Computed values

crystal  space group  theory  result
B2O3-II  -  DFT (r2SCAN)  mean Bader charge (B) 2.45 e; mean Bader charge (O) -1.63 e
K2SrPbO4  P2/m  DFT (r2SCAN)  mean Bader charge (K) 0.82 e; mean Bader charge (Sr) 1.57 e; mean Bader charge (Pb) 1.94 e; mean Bader charge (O) -1.29 e
Ni3RuPt12  P4/mmm  DFT (r2SCAN)  mean Bader charge (Ni) 0.54 e; mean Bader charge (Ru) 0.59 e; mean Bader charge (Pt) -0.18 e
Sr3Ir4Ga2  C2/m  DFT (r2SCAN)  mean Bader charge (Sr) 1.35 e; mean Bader charge (Ir) -1.13 e; mean Bader charge (Ga) 0.23 e